Compound & Symmetry & System & Theory & Remark & Result \\
\hline
Li₃NbO₄ & Pmn2₁ & - & DFT-PBEsol & without LO-TO splitting & ω_max(Γ) 813 cm⁻¹ \\
Hg₄PdZr₃ & I4/mmm & - & DFT-PBEsol & - & V/N 20 Å³/atom \\
Al₃Ge₃Ru₄ & Cmmm & - & r2SCAN-L & - & density of states N(E) averaged over approximately EF ± 0.4 eV 0.559 states/eV per atom \\
AsLa₈Si₅ & I4̄ & neutral interstitial Xe atom (Xeᵢ), supercell size: 28 atoms & TASK & - & density of states N(E) averaged over approximately EF ± 0.4 eV 0.605 states/eV per atom \\
Bi₂GeMnS₆ & R3 & neutral vacancy on the S sublattice (V_S) (2-fold site), 30-atom supercell, elemental reference states & DFT-PBEsol & not the ground state & ΔEf 1.2 eV \\
YHf2N3 & P-3m1 & (11-20) surface, 6.5 Å film & DFT-HSE06 & - & calculated bandgap 0.0 eV \\
TiW₃ & Immm & (010)-oriented surface, t_film = 8.9 Å & DFT-PBEsol & - & surface energy 3.2 J/m^2 \\
Ga₂HfMo₂ & P4/mbm & (101)-oriented surface, t_film = 10.6 Å & DFT-HSE06 & - & density of states N(E) averaged over approximately EF ± 0.2 eV 0.354 states/eV per atom \\
Cu3Au-type Cu₃Pt & - & substitutional W on the Pt site (W_Pt), 1-in-8 replacement & AM05 & doubtful: it includes the strain energy of another functional's geometry & energy of substitution 2.5 eV \\
AsH₂MnO₅ & C2/c & neutral vacancy on the As sublattice (V_As), 36-atom supercell, elemental reference states & DFT (LDA) & not the ground state; doubtful: it includes the strain energy of another functional's geometry & ΔEf 7.7 eV \\
GeNi₂SiTi₂ & Pmc2₁ & (010)-oriented surface, t_film = 14.0 Å & vdW-DF-cx & doubtful: it includes the strain energy of another functional's geometry & surface energy 2.7 J/m^2 \\
L12 AgPt₃ & - & (311)-oriented surface, t_film = 7.1 Å & DFT-PBEsol & - & work function φ 5.4 eV \\